DFT results

With r2SCAN+rVV10, we obtain for the (001) YCI surface (space group C2/m) (I termination above Y) an electron work function of 4.4 eV. Calculations on the (10-10) surface plane of Nb-Pt-Ga compound Nb2PtGa3 (space group P63/mmc) (Nb2Ga termination above 2 Ga) with DFT (r2SCAN) yield a surface energy per unit area of 1.7 J/m2. Calculations on the (001) surface plane of MgMo3S4 (magnesium molybdenum sulfide) (space group P-1) (MgS termination above S, from the bulk band edges) with hybrid DFT (HSE06) yield an ionization energy of 5.6 eV. Calculations on the (110) L12 AlCu3 surface (half a plane of Cu termination above CuAl) with DFT (r2SCAN) yield a surface energy per unit area of 1.7 J/m2.